At the r2SCAN-D4/SMD//B3LYP-D4 level, the reaction of Si(OH)3–OSiH3 (model compound for SiO2) with HF and the H3O⁺ ion that cleaves the Si–O linkage in water (3 further explicit waters, etchant at 1 mol/L, its parts already together, associative path) (remark: this method missed its lab check; the change with temperature is unreliable) shows a log10 k (Eyring, per bond, k in s⁻¹, 80 °C, 1 M preassociated etchant) of 2.2. According to HSE06 on r2SCAN geometries (VASP), interstitial He at the coherent twin boundary on (111) in GaAs (space group F-43m) (a rotation twin, charge 0) (remark: not checked against measurements) has a defect–fault interaction energy at the energetically preferred fault site, negative if attractive of -0.206 eV. At the B2GP-PLYP-D3(BJ)//ωB97X-D3(BJ) level, dissociative electron capture by gaseous AlClBr2 to give AlClBr⁻ and atomic bromine (remark: not checked against measurements) shows a thermochemical reaction threshold ΔE(0 K) of 1.84 eV. According to ωB97M-V//ωB97X-D3(BJ), an intermediate of the gas-phase ligand exchange WH2Cp2 + AlCl3 → WH2CpCl + AlCpCl2 (singlet, with both the old and the new bonds) (remark: not checked against measurements) has a ΔH(298 K) relative to separated reactants of 19.9 kJ/mol. According to PBEsol + transition-state theory with r2SCAN vibrations, substitutional Si on the Zr sublattice paired with a single Zr vacancy in ZrSi2 (space group Cmcm, orthorhombic) (remark: the same calculation in r2SCAN missed its lab check on diffusion in compounds; a lower path may exist) has a log10 of the defect diffusion coefficient along the b axis in cm²/s at 300 °C of -45.3. According to r²SCAN, Na interstitial at the (111) intrinsic stacking fault in ZnSe (space group F-43m, cubic) (charge +1) has a Bader charge on Na at the most stable fault site of 0.82 e, a d_min(Na–X) at the minimum-energy site in the fault, X = any neighbouring atom of 2.747 Å, a net atomic charge of Na from Bader analysis, far from the fault of 0.81 e and a dNN(Na) far from the fault of 2.688 Å. At the rev-vdW-DF2//r2SCAN+rVV10 level, the reaction Ru(tmm)(CO)3 → Ru(tmm)(CO)2* + CO (Ru(tmm)(CO)3 = tricarbonyl(trimethylenemethane)ruthenium) on α-cristobalite SiO2(101) with 4.9 Si-H per nm² (1.63 nm² cell) (remark: r2SCAN+rVV10 missed its lab check on barriers; a higher saddle may lie on the way) shows an activation energy from the adsorbed state of 1.90 eV and a ΔETS (vs. separated reactants) of 1.54 eV. At the r²SCAN level, the 10 non-hydroxyl O atoms (those within 4 Å of the defect) at interstitial H (charge -1; as a hydroxyl; nearest metals Zn at 2.4 Å, Zn at 2.5 Å, In at 2.8 Å, In at 2.9 Å and In at 2.9 Å) in amorphous In-Ga-Zn oxide (In:Ga:Zn = 2:2:1) (remark: not checked against measurements; a learned potential made the glass; metals trap two of the electrons, and in HSE06 such forms are almost never as stable as charge +1; includes a lasting rearrangement of the glass; without the cell's charged background, about 0.2 eV higher per unit of positive charge) shows an average initial-state O 1s core-level binding energy shift relative to the same atoms in the defect-free structure of -0.11 eV.